Calculated properties

At the rev-vdW-DF2 on r2SCAN+rVV10 geometries level, one Zn atom on free-standing monolayer 1H-MoS2 with two S vacancies, one in each face and as close as they can be (remark: not checked against measurements; assumes that the spin changes freely) shows an energy barrier for passing through the monolayer from the landing site of 2.77 eV. According to ωB97M-V//ωB97X-D3(BJ), gaseous Mo(O)H (name: hydridooxomolybdenum) (remark: the doublet is spin-contaminated, so the true gap may differ much) has an Eel(doublet) − Eel(quartet) of 0.35 eV. At the r2SCAN+rVV10 level, the reaction AlMe3 → AlMe2* + Me* (dissociative adsorption) on Ru(0001) surface, no adsorbates or surface termination groups (cell cross-section 1.01 nm² parallel to the surface) (remark: this method missed its lab check on barriers; no saddle was found; the barrier from the intact adsorbed state is unknown) shows a ΔE‡ (from the start of the path) of 0.00 eV. At the DLPNO-CCSD(T)/CBS//B3LYP-D4 plus ωB97M-V/SMD solvation level, Si-N bond breaking by H2O (aqueous, Si3N4 cluster model Si(OH)3-NH2) (no further explicit waters, etchant at 1 mol/L, associative path) (remark: this method missed its lab check) shows a complexation free energy at 25 °C (reactant complex minus separated reactants) of 7.9 kJ mol⁻¹, a free energy of TS1 (Si–O formation with H transfer) relative to the isolated reactants at 25 °C of 98.0 kJ mol⁻¹, a free energy of the adduct intermediate relative to the isolated reactants at 25 °C of -11.0 kJ mol⁻¹, a ΔG of TS2 vs. separated reactants (Si–N cleavage, 25 °C) of 0.7 kJ mol⁻¹ and a free energy of the product complex with respect to the isolated reactants at 25 °C of -38.1 kJ mol⁻¹. At the ωB97M-V//ωB97X-D3(BJ) level, gaseous Ga(tBu) (name: (tert-butyl)gallium) shows an IE_v of 7.17 eV. According to r2SCAN meta-GGA, hexagonal CaGaGe (calcium gallium germanide) (P63/mmc, no. 194) (after r2SCAN structural relaxation) has a resistivity–mean free path product for transport along a, constant-λ approximation of 65.6 ×10⁻¹⁶ Ω m², a ρλ along the c axis at constant λ of 27.1 ×10⁻¹⁶ Ω m² and a ratio λ/⟨σ⟩ of mean free path to direction-averaged conductivity (constant λ) of 44.5 ×10⁻¹⁶ Ω m². At the ωB97M-V//ωB97X-D3(BJ) level, gaseous TiCl3(O2CH) (name: trichloro(formato)titanium) shows a positive-ion energy change on relaxing from the neutral's geometry (ion undergoes rearrangement) of -0.78 eV and an anion energy change on optimisation from the neutral molecule's geometry of -0.54 eV. According to r2SCAN + one-dimensional multiphonon theory with HSE06 coupling, a P_{N} center in β-N4Si3 (P63/m, no. 176) (nitrogen site having 3 silicon neighbours, mean distance 1.74 Å, excess of spin-up over spin-down worth 1 μB at charge +1 and 0 μB at charge 0, charge +1 relaxed to a metastable form) (remark: one charge is never the lowest (negative U); one vibration describes it poorly; from an extrapolated curve; such values missed their lab check badly, and real capture can be far faster) has a σp (direct multiphonon, 300 K, q = 0) of 1.6e-16 cm². At the r2SCAN with semicore states level, an O atom (bonded to 3 Ga at 1.85 to 1.92 Å) in InGaZnO4 (amorphous, quench rate = 270 K/ps) (quenched, defect-free, sample ID 2) (remark: such values missed their lab check; a learned potential made the glass) shows an electric quadrupole coupling constant C_Q of the O-17 nucleus of 5.76 MHz. According to HSE06 hybrid DFT, diffusion of interstitial In in tetragonal HfO4Si (I41/amd, no. 141) (path: the lowest for long-range travel along one line, charge +3) (remark: a rival form or path lies close; not checked against measurements) has a lowest principal component of the activation elastic dipole tensor, transition state minus the orientation average of the ground state (positive if the crystal expands) of -21.9 eV, a ΔP2 (ΔP1 ≤ ΔP2 ≤ ΔP3), principal values of the saddle-point elastic dipole minus the orientation-averaged ground-state dipole, positive = expansive of 4.9 eV and a largest principal value of the saddle-point elastic dipole tensor relative to the orientationally averaged ground-state dipole tensor (positive for lattice expansion) of 6.9 eV. At the CCSD(T)//ωB97X-D3(BJ) level, the gas-phase ion-pair formation e⁻ + aniline → C6H6N⁺ (SMILES [NH]c1ccccc1) + H⁻ + e⁻ (remark: not checked against measurements) shows a thermodynamic threshold (T = 0 K) of 11.12 eV. According to ωB97M-V/SMD//B3LYP-D4, Si–N bond cleavage in Si(NHSiH3)(OH)2-NHSiH3 (silicon nitride cluster model) via acid hydrolysis with aqueous H3O⁺ (explicit solvation by 3 further H2O, 1 mol dm⁻³ etchant, by an associative mechanism) (remark: this method missed its lab check; no saddle was found, so a constrained structure stands in for it) has an electronic energy change from the isolated reactants to the fourth TS (cleavage of the silicon–nitrogen bond) of -58.4 kJ mol⁻¹. At the DD-PBE0 on HSE06 geometries level, the C_{Si}–V_{Si} center in zinc-blende Si0.5Ge0.5 (F-43m, no. 216) (an ordered alloy, charge -1, spin 1/2, about Cs symmetry, nucleus: Ge with 1 C at 2.09 Å and 2 Si at 2.50 to 2.51 Å, 3.53 Å from the atom with the most spin) (remark: the ground state is unsure; may be spin-contaminated) shows a spin density integrated over the atom's Voronoi cell of -0.069 electrons. At the PBE0-D3(BJ)//ωB97X-D3(BJ) level, gaseous ZrF4(NH3) (name: amminetetrafluorozirconium) (remark: not checked against measurements; the ion is at best metastable; a dipole-bound anion wouldn't show in this basis) shows an electron affinity (adiabatic) of -0.02 eV. According to HSE06-D3(BJ)//r2SCAN+rVV10 with a CCSD(T) cluster correction, the etch step (*O)SiF3 + ClF3(g) → *OClF2 + SiF4(g) (ClF3 breaking the last Si-O back bond; once the site has reacted with 1 HF) on amorphous SiO2 with 4.1 × 10¹⁴ F atoms/cm² (Si center with bond distances of 1.56, 1.57 and 1.57 Å to F and 1.61 Å to O before reaction, 1.61 Å bond cleaved, 1.45 nm² simulation cell) (remark: r2SCAN+rVV10 missed its lab check on barriers; a lower path may exist; one patch of a glass that a learned potential made; one site of one small amorphous model; other bonds change too; the surface is metastable, as it has a lower form) has a reverse activation energy relative to the adsorbed products of 0.80 eV. According to ωB97X-D3(BJ), gaseous SnHCl2⁺ (singlet, cation of: dichlorohydridotin) has a zero point energy (ZPE) of 0.251 eV. At the transition-state theory on optB88-vdW//r2SCAN+rVV10 level, the reaction O-H* + Ru(tmm)(CO)3 → O-Ru(CO)3(tmm·H)* (Ru(tmm)(CO)3 = tricarbonyl(trimethylenemethane)ruthenium) at a full inhibitor layer of butylphosphonic acid (bound by BuPO3H2 + OH* → PC4H10O3* + H2O; 5.4 per nm²) on a-Al2O3 (7.2 OH/nm²) (1.11 nm² supercell, gas pressure 10 Pa) (remark: not checked against measurements; a structure isn't fully relaxed; from a constrained structure, not a true saddle; one patch of a glass that a learned potential made; the reference layer relaxed to a lower form; the slab has a lower form; with estimated vibrations) shows a log10(k/s⁻¹) from the adsorbed state at 250 °C of -121.6. At the r2SCAN+rVV10 level, tetramethylethylenediamine adsorbed on bare Cu(111) (coverage 0.67 per nm², intact) shows a net atoms-in-molecules (Bader) charge on the adsorbate of 0.07 e and an adsorbate-induced work function change of -1.31 eV. At the r2SCAN+rVV10 level, a free-standing (100) film of 6 cation layers cut from polar orthorhombic (Pca21) HfO2 (polar axis c, at +3% biaxial strain, bare) (remark: not checked against measurements; it may have no barrier to the lower form; only metastable) shows an interlayer separation Δz between cation planes 1 and 2 (plane 1 at the surface, two-face average) of 2.724 Å, an interlayer separation Δz between cation planes 2 and 3 (plane 1 at the surface, two-face average) of 2.578 Å and an interlayer separation Δz between cation planes 3 and 4 (plane 1 at the surface, two-face average) of 2.598 Å. According to r2SCAN meta-GGA, a Ge_{Al} center in CuAu-I Ga0.5Al0.5As (alloy with an ordered atomic arrangement) has a net atomic charge of Ge from Bader analysis, defect charge state +1 of 0.55 e. At the ωB97M-V/C-PCM//B3LYP-D4 level, the Si–H bond-breaking reaction of SiGe with HF in aqueous media (cluster model: Si(GeH3)(OH)2–H) (explicit solvation by 3 further H2O, 1 mol dm⁻³ etchant, by an associative mechanism) (remark: this method missed its lab check; the change with temperature is unreliable) shows a log₁₀(k_TST/s⁻¹) per bond (80 °C, [etchant] = 1 M) of 1.2. At the PBE0-D3(BJ) level, the gas-phase reaction Zr(tBu)(OMe)3 → Zr(OMe)3 + tBu shows a Zr-C internuclear distance to the outgoing ligand in the undissociated reactant of 2.249 Å, a sum of Wiberg-Mayer bond orders to the leaving ligand of 0.76, a relaxed force constant of the cleaved bond, before cleavage of 169 N/m, a Q_Bader(L), L = leaving ligand, reactant geometry of -0.52 e and a De (frozen fragment geometries) of 288 kJ mol⁻¹. According to PBE0-D3(BJ)//ωB97X-D3(BJ), gaseous GaEt3 (name: triethylgallium (TEGa)) (remark: not checked against measurements) has an IP_ad of 7.77 eV. At the rev-vdW-DF2 level, SiHCl2_ad on the Si-terminated (112) facet of tetragonal MoSi2 in the presence of 16.9 preadsorbed silicon atoms per nm² (1.24 nm² of surface per periodic cell) (remark: this method missed its lab check on clean surfaces; the surface itself rearranges; the layer rearranges into a lower form than its reference; an adsorbed state may be short-lived; the layer has a lower arrangement that the search missed) shows a ΔΔE_ads vs. clean surface (positive = weaker binding) of 0.01 eV.